* a-InGaZnO4 at a low density of 5.53 g/cm³, Ga atom (bonded to 4 O at 1.82 to 1.87 Å) (the highest in coupling of 3 such), undefected host, quenched structure no. 1: LAK on r2SCAN geometries (remark: such values missed their lab check; a learned potential made the glass) ⁷¹Ga QCC (C_Q) 17.0 MHz